transition-state theory on HSE06//r2SCAN+rVV10 with r2SCAN+rVV10's prefactor gives a single Ni adatom on bare InP(110) (remark: the same calculation in r2SCAN+rVV10 missed its lab check on barriers; the adatom is metastable, as it's lower once it enters or rearranges the surface; it lies within the top layers, so is no ordinary adatom) a rate constant k_hop(25 °C) per path, second easiest direction of 2e-06 s⁻¹, a rate constant k_hop(100 °C) per path, second easiest direction of 0.0085 s⁻¹, a rate constant k_hop(250 °C) per path, second easiest direction of 120 s⁻¹ and a rate constant k_hop(400 °C) per path, second easiest direction of 23000 s⁻¹.
transition-state theory on r2SCAN+rVV10 gives one adsorbed Si atom on an W(100) substrate (remark: this method missed its lab check on barriers; the slab's magnetism may be an artefact) a rate constant k_hop(25 °C) per path, second easiest direction of 1.9e-25 s⁻¹, a rate constant k_hop(100 °C) per path, second easiest direction of 6.9e-18 s⁻¹, a rate constant k_hop(250 °C) per path, second easiest direction of 2.9e-09 s⁻¹ and a rate constant k_hop(400 °C) per path, second easiest direction of 0.00018 s⁻¹.
transition-state theory on r2SCAN+rVV10 gives Mg/GaN(10-10) (single adatom, bare surface) (remark: this method missed its lab check on barriers; a lower site may have been missed; the adatom is metastable, as it's lower once it enters or rearranges the surface; the prefactor is assumed, and may be tenfold off) a rate constant k_hop(25 °C) per path, second easiest direction of 1.3e-08 s⁻¹, a rate constant k_hop(100 °C) per path, second easiest direction of 0.00024 s⁻¹, a rate constant k_hop(250 °C) per path, second easiest direction of 18 s⁻¹ and a rate constant k_hop(400 °C) per path, second easiest direction of 9800 s⁻¹.
transition-state theory on RPBE with rev-vdW-DF2's prefactor gives an isolated Ni adatom on clean β-Mo2N(001) (remark: the same calculation in r2SCAN+rVV10 missed its lab check on barriers) a rate constant k_hop(25 °C) per path, second easiest direction of 0.0010 s⁻¹, a rate constant k_hop(100 °C) per path, second easiest direction of 1.2 s⁻¹, a rate constant k_hop(250 °C) per path, second easiest direction of 3500 s⁻¹ and a rate constant k_hop(400 °C) per path, second easiest direction of 300000 s⁻¹.
transition-state theory on PBEsol gives one adsorbed Ta atom on an Ru(10-10) substrate (remark: the same calculation in r2SCAN+rVV10 missed its lab check on barriers) a rate constant k_hop(25 °C) per path, second easiest direction of 1.6e-12 s⁻¹, a rate constant k_hop(100 °C) per path, second easiest direction of 1e-07 s⁻¹, a rate constant k_hop(250 °C) per path, second easiest direction of 0.032 s⁻¹ and a rate constant k_hop(400 °C) per path, second easiest direction of 34 s⁻¹.